Q: What does HSE03 give for YGa2Si2 [C2/m, No. 12]?
A: The calculated VBM–CBM gap is 0.00 eV.

Q: What does LAK give for Al6N5P [P31m, No. 157] ((0001) biaxial strain, ε = -1.2%)?
A: The mean atomic volume is 11.6 Å³ per atom.

Q: What does DD-r2SCANH+SOC give for Y2InTaO7 [Ama2, No. 40]?
A: The calculated VBM–CBM gap is 5.80 eV.

When Nb2N (phase not stated) is measured, the formation enthalpy is -255.8 kJ/mol.
Q: What does RPA@r2SCAN give for Nb2N [R-3m, No. 166]?
A: The formation enthalpy is -0.79 eV/atom.

Task: estimate the HSE06 result for MgCN2 [I-42d, No. 122].
Answer: calculated minimum direct energy gap 5.740 eV

Q: What does r2SCAN give for SnPbAuBr7 [P1, No. 1] (remark: doubtful)?
A: The static dielectric constant is 20.8.

Task: estimate the r2SCAN result for NiPd3Ag [C2/c].
Answer: near-Fermi-level density of states (DOS, window half-width ≈ 0.4 eV) 0.802 states/eV per atom, spin polarization near the Fermi level -41.25 %, frequency of the highest optical mode at Γ in the computed cell 226.8 cm⁻¹, largest on-site spin moment 1.153 Bohr magnetons and E_mix (ref. Pd4Ag and Ni4Ag, both Immm) -4.606 meV per atom

Task: estimate the MACE-MPA-0 (machine-learned potential) result for Hf2NbV5S12 [P1, No. 1] ((001) biaxial strain, ε = +1.2%).
Answer: total energy per atom referenced to zero strain 1.535 meV per atom and ⟨σ∥⟩ (tension positive) 0.989 GPa